Crystal & Method & Reaction enthalpy at 298 K [eV] \\
\hline
reaction 3 Zn(C2H5)2(g) + MoOCl3(g) → Mo(s) + 3 Zn(C2H5)Cl(g) + 5/2 C2H4(g) + CO(g) + 5/2 H2(g) & CCSD(T) with measured sublimation enthalpies & -0.34 \\